| crystal | space group | case | functional | remark | result |
|---|---|---|---|---|---|
| bare W(110) | - | reaction [C2H3O2]* + AlMe3 → Me* + [C2H3O2]AlMe2* (AlMe3 = trimethylaluminium) at a full inhibitor layer of acetic acid (bound by AcOH → C2H3O2* + ½ H2; 7.4 per nm²), less one molecule per cell,, 1.48 nm² cell, gas at 10 Pa | transition-state theory on r2SCAN+rVV10 | not checked against measurements; from a constrained structure, not a true saddle; with estimated vibrations | log10(A / s⁻¹) for the reaction from the adsorbed state at 250 °C 13.1; common logarithm of the forward reaction rate coefficient (per second, from the adsorbed state) at 250 °C -12.4 |
| transition state for the insertion reaction WF6 + SiCl2 → W(SiCl2F)F5 in the gas phase | - | singlet PES | ωB97X-D3(BJ) | - | breaking tungsten–fluorine bond distance 1.90 angstrom; MBO of the breaking W–F bond 0.84; W-Si distance (forming bond) 3.22 angstrom; Mayer bond order of the developing tungsten–silicon bond 0.20; Si-F distance (forming bond) 2.38 angstrom; Mayer bond order of the developing silicon–fluorine bond 0.14 |
| amorphous In-Ga-Zn oxide (In:Ga:Zn = 1:3:2) | - | Ga atom (neighbours O at 1.82, 1.83 and 1.90 Å; H at 1.63 Å; nearest metal In at 3.04 Å; 1.63 Å from the defect) at an O vacancy holding one H (charge 0; as H on metal; the missing O was bonded to 2 In and 1 Ga; nearest metals In at 1.7 Å, In at 2.0 Å, Ga at 2.2 Å, Zn at 3.4 Å and Zn at 3.5 Å) | r2SCAN meta-GGA | not checked against measurements; a learned potential made the glass; this method's Ga and In couplings were 30 to 70% too small in two measured radicals; the isotropic part lacks core polarization; this form is never the stable one in HSE06 | ⁶⁹Ga isotropic hyperfine coupling constant 161 MHz; gallium-69 principal hyperfine value of least magnitude 145 MHz; principal ⁶⁹Ga hyperfine coupling constant of intermediate magnitude 147 MHz; gallium-69 principal hyperfine parameter A of largest magnitude 190 MHz |
| wurtzite aluminum nitride | P6_3mc | interstitial iron, q = +1, S = 3/2, n_def = 1×10²⁰ cm⁻³, without phonon–carrier scattering, orientational average | HSE06 (partly with r2SCAN force constants) + T-matrix and Boltzmann transport | the same calculation in r2SCAN missed its lab check on dopants that give free carriers; the defect's scattering is probably a little low; leaves out scattering by the defect's spin or reorientation | phonon thermal conductivity at 200 K 224 W/mK; phonon thermal conductivity at 400 K 117 W/mK; phonon thermal conductivity at 600 K 82.4 W/mK |
| gas-phase electron-impact dissociative ionization e + HfFCl → HfF⁺ + Cl + 2e | - | - | PBE0-D3(BJ)//ωB97X-D3(BJ) | not checked against measurements | thermochemical onset at 0 K 12.16 eV |
| HI on unpassivated, bare Mo(110) | - | coverage 0.89 × 10¹⁴ cm⁻², molecular state | RPBE | at best metastable, as a reacted form is lower in r2SCAN+rVV10 | shortest bond from adsorbate I to surface Mo 2.86 angstrom |
| Rh ad-cluster of 2 atoms on Cu(100) | - | lowest-lying isomer found, unreacted with the support | DFT (PBEsol) | the same calculation in r2SCAN+rVV10 missed its lab check | energy released per atom when isolated adatoms aggregate into the cluster (positive if exothermic) 0.34 eV; reaction energy for cluster(N) → cluster(N−1) + isolated adatom, all adsorbed 0.67 eV; excess energy per atom relative to the bulk metal 1.48 eV; binding energy per atom relative to free atoms (positive = bound) 5.20 eV |
| an isolated pair of neutral Mg and Cl atoms | - | lowest electronic state found | scalar-relativistic r2SCAN | - | energy difference ΔE between the second-lowest and lowest electronic configurations found at a separation of 0.125 Å 0.88 eV; energy difference ΔE between the second-lowest and lowest electronic configurations found at a separation of 0.3 Å 0.52 eV; energy difference ΔE between the second-lowest and lowest electronic configurations found at a separation of 0.35 Å 0.09 eV; energy difference ΔE between the second-lowest and lowest electronic configurations found at a separation of 0.5 Å 0.57 eV |